1. (110)-oriented silicon in which every top surface atom carries one F atom, etch step (*Si)(*SiF)2SiF + MeOH(g) → (*Si)(*SiF)2Si(OCH3) + HF(g) (MeOH replacing F), 1.25 nm² cell: r²SCAN+rVV10 ZPE(TS) − ZPE(adsorbed reactant) -0.05 eV, ΔZPE (separated reactants → TS) 0.02 eV, zero-point vibrational energy (ZPVE) correction to the pre-reaction adsorption energy 0.06 eV, zero-point energy correction to the reaction energy from separated reactants to separated products -0.07 eV